Computed values

We ran DFT-PBEsol on Hf4N2AsTe (space group P-6m2, #187) (in the Hf4C2AsTe lattice) and found that its ρph(300 K) in the ab plane is 42.89 uOhm cm, its phonon-limited resistivity along the c axis at 300 K is 29.35 uOhm cm, its dimensionless electron–phonon coupling λel-ph is 0.522 and its electron MFP at 300 K is 4.971 nm. When RbZnAs (space group P4/nmm, #129) is calculated with r²SCAN+rVV10 (remark: doubtful: it includes the strain energy of another functional's geometry), the enthalpy of formation is -0.5 eV per atom. We ran r²SCAN+D3(BJ) on AsNS2F6 (space group C2/m) and found that its longest As bond length in the first coordination shell is 1.743 angstrom. When TiNi6Cd (space group P4/mmm, #123) is calculated with DFT-r2SCAN, the enthalpy of formation is -0.2 eV per atom. When MgHgSn2As3P (space group P1, #1) is calculated with PET-OMAD-S+D3(BJ) (machine-learned potential) (remark: without LO-TO splitting), the highest-frequency Γ mode without LO–TO splitting is 364 cm-1. We ran vdW-DF on NaCuSe (space group P-6m2, #187) (remark: without LO-TO splitting) and found that its highest-frequency Γ mode without LO–TO splitting is 188 cm-1. When In3BN3P (space group P3m1, #156) (+2% isotropic strain within the (11-20) plane) is calculated with MACE-MPA-0 (machine-learned potential), the average volume per atom is 16 A^3/atom. When Y2Ag2Se3S (space group Cm) (at 2 GPa) is calculated with r²SCAN0, the calculated energy gap is 3.5 eV. When Te2As2S (space group R-3m, #166) is calculated with DFT (LDA), the bulk modulus B is 42 GPa. We ran DFT-PBEsol on Pb7Se2Te5 (space group C2/m, #12) and found that its bulk modulus B is 47 GPa. When Cs2RbIrCl6 (space group Fm-3m) is calculated with DFT-HSE06, the theoretical density is 3.859 g/cm³, the mean nearest-neighbour distance is 2.733 angstrom, the lattice parameter a is 10.92 angstrom and the Rb-site bond length averaged over the 6 nearest neighbours is 3.106 angstrom. When TaVCr4Ga2 (space group I4/mmm, #139) is calculated with DFT-r2SCAN (remark: doubtful), the net magnetic moment μ is 0.9 μB per atom. We ran DFT (LDA) on MgCd2SeTe2 (space group P3m1) and found that its wavenumber of the lowest-lying optical phonon at the Brillouin zone centre (negative if imaginary) is 26.42 cm-1. When Ca3PBr3 (space group Pm-3m, #221) is calculated with SCAN+rVV10, the average volume per atom is 29 A^3/atom. When Ca3SiO (space group Imma) (-1% biaxial strain in the (001) plane) is calculated with DFT-PBEsol, the wavenumber of the lowest-lying optical phonon at the Brillouin zone centre (negative if imaginary) is 19.26 cm-1. We ran DFT-r2SCAN on Ti3Zn2Ga (space group P4/mmm, #123) (-0.75% isotropic strain within the (001) plane) and found that its wavenumber of the lowest-lying optical phonon at the Brillouin zone centre (negative if imaginary) is 107.1 cm-1. When ZnHgSSe (space group Cc, #9) is calculated with DFT-PBEsol (remark: doubtful: the gap is so narrow that the bands may be inverted), the conduction-band effective mass is 0.03 m_0. We ran DFT-PBEsol on CoPt8 (space group I4/mmm, #139) (-0.75% isotropic strain within the (001) plane) and found that its net magnetic moment μ is 0.4 μB per atom. When KGaSnS4 (space group I-4) (+0.75% biaxial strain in the (001) plane) is calculated with DFT-PBEsol, the ε(0) is 8. When wurtzite GaAs (+6.75% [0001]/[11-20] shear strain) is calculated with GFN1-xTB (tight binding), the E_strain is 8.075 meV/atom and the shear stress σs is 1.623 GPa. We ran r²SCAN+D4 on CaF2 (space group Fm-3m) (-2% uniaxial strain along [110]) and found that its E_strain is 1.787 meV/atom and its tension-positive uniaxial stress is -2.145 GPa. We ran MACE-MPA-0 (machine-learned potential) on Sc2GaZr3N6 (space group C2/m) and found that its enthalpy of formation is -1.5 eV per atom. We ran DFT (LDA) on Sr2BiI (space group R-3m, #166) and found that its direction-averaged hole mass mh (harmonic mean) is 0.314 m_0. When Sc2GaN3 (space group C2/c) (on the lattice of Sc2InN3) is calculated with LAK, the calculated energy gap is 1.6 eV.